1. unsupported 10-cation-layer (110) slab cleaved from ferroelectric o-ZrO2 (Pca21), polar axis along c, clean surfaces: r²SCAN+rVV10 (remark: not checked against measurements; the k-mesh can miss a band edge) ionisation energy (mean of both faces) 5.82 eV, electron affinity (mean of both faces) 1.84 eV, calculated band gap (counting any surface states) 3.98 eV
2. unsupported (110) nanosheet comprising 8 cationic layers of m-HfO2 (P21/c), bare 2×1 slab: one-shot HSE06 on r²SCAN+rVV10 orbitals and geometries (remark: this method missed its lab check; the k-mesh can miss a band edge) ionisation energy (from the bulk band edge, mean of both faces) 6.93 eV